Computed values

compound  system  theory  remark  result
amorphous InGaZnO4  Ga atom (bonded to 4 O at 1.82 to 1.88 Å) (the lower in coupling of 2 such), defect-free, quenched sample 1  r2SCAN with semicore states  such values missed their lab check; a learned potential made the glass  quadrupole coupling C_Q of ⁷¹Ga 10.7 MHz
amorphous-phase Ga2O3  Ga atom (bonded to 5 O at 1.83 to 2.22 Å), defect-free, quenched sample 2  r²SCAN  such values missed their lab check; a learned potential made the glass  quadrupole coupling C_Q of ⁷¹Ga 15.4 MHz; field-gradient asymmetry η 0.12